TlBiCl6 in P312
functional: optB86b-vdW
ΔE_f: -0.99 eV atom⁻¹

W₂BS₂ in P6₃/mmc
functional: r2SCAN meta-GGA
ΔE_f: -0.48 eV atom⁻¹

strontium calcium oxide (SrCa₃O₄) in I4/mmm
functional: r2SCAN meta-GGA
ΔE_f: -3.12 eV atom⁻¹

thallium titanium fluoride (Tl₂TiF₆) in P-3m1
functional: PBE0
ΔE_f: -2.90 eV atom⁻¹

CrOCl in Pmmn
functional: r²SCAN+rVV10
ΔE_f: -2.06 eV atom⁻¹
experiment: formation enthalpy = -139 kcal/mol

Li₄OI₂ in I4/mmm
functional: r²SCAN+D4
ΔE_f: -1.62 eV atom⁻¹

TlAlO2 in Ima2
functional: r2SCAN meta-GGA
ΔE_f: -2.33 eV atom⁻¹

Ca5S3Cl4 in C2/m
functional: r2SCAN meta-GGA
ΔE_f: -2.56 eV atom⁻¹